RPBE gives in-plane migration of the substitutional Ru plus Rh-site vacancy pair along the Σ3 (112)[1-10] symmetric tilt boundary of RhAl with the CsCl structure (remark: not checked against measurements) a ΔE_seg (reference: same defect in bulk RhAl, negative = segregation favored) of -0.03 eV.